Computed values

Formula & Space group & System & Functional & Remark & Result \\
\hline
unsupported (111) nanosheet comprising 5 cationic layers of orthorhombic Pca21-Hf$_{0.5}$Zr$_{0.5}$O$_{2}$ & - & polar along c, Hf and Zr alternating plane by plane, 1 O²⁻ added at the positive end and 1 O²⁻ removed at the negative end of the polarization, per 45 Å² cell & one-shot HSE06 on r2SCAN+rVV10 orbitals and geometries & this method missed its lab check; the k-mesh can miss a band edge & bulk-referenced ionization potential of the positively polarized surface 7.06 eV \\
cubic ruthenium monosilicide & Pm$\bar{3}$m & [110] compression with full transverse and shear relaxation & r2SCAN meta-GGA & run without spin, though a magnetic state lies lower at the highest stress; past the first instability in r2SCAN & volumetric strain (expansion positive) under 10% compressive strain -2.1 %; volumetric strain (expansion positive) under 12% compressive strain -1.9 %; volumetric strain (expansion positive) under 12.9% compressive strain -1.6 %; volumetric strain (expansion positive) under 14% compressive strain -1.3 %; volumetric strain (expansion positive) under 16% compressive strain -0.2 % \\
monoclinic hafnium(IV) oxide & - & point defect $\mathrm{W_{i}}$, in the q = 0 charge state & r2SCAN meta-GGA & such values missed their lab check, which had only other elements; the ground state's spin is unsure; the frozen core may make Hf's shifts 10 to 20% too large & initial-state ΔBE(Hf 4f) vs. defect-free crystal (single atom at r = 3.3 Å from defect center) 0.08 eV \\
the reaction MoO2Br2* → MoO2Br* + Br* on Mo(321) precovered with 12.6 NH per nm² & - & 1.11 nm² cell & RPBE//rev-vdW-DF2 & it may split as it lands; a ligand has nearly left the adsorbed molecule & activation energy (E$_{a}$) relative to the adsorbed reactant state 0.00 eV \\